Computed values

Within r²SCAN, CuAgAl2S3Te (space group Pm) (remark: doubtful) is found to have a m_e* of 0.46 m_e. carbonyl sulfide (COS) (space group R3m) (at 0.5 GPa) was studied in HSE06+D3, where its lowest optical phonon frequency at Γ (imaginary shown as negative) equals 100.3 cm^-1. Within r²SCAN, TaCo3Al2 (space group P4/mmm) is found to have an enthalpy of formation of -0.40 eV atom⁻¹. Within SOGGA11, Sr2Ni6Sn (space group C2/m) is found to have a N(E) within ~0.2 eV of E_F of 1.229 states/eV per atom.